Calculated properties

compound	case	theory	remark	result
rutile (TiO2)	Ni_Ti defect, defect charge +1, electron spin 1/2, point symmetry ~C1	DD-PBE0 on HSE06 geometries	this charge is never the stable one; the ground state is unsure	integrated spin density summed over all Ni sites 0.01 electrons; integrated spin density summed over all O sites 1.05 electrons; integrated spin density summed over all Ti sites -0.05 electrons
monoclinic ZrO2	Ni_Zr defect, q = +2, S = 1, approximate C1 symmetry	PBEsol on HSE06 geometries	a lower, rearranged state exists	integrated spin density summed over all Ni sites 0.03 electrons; integrated spin density summed over all O sites 2.03 electrons; integrated spin density summed over all Zr sites -0.06 electrons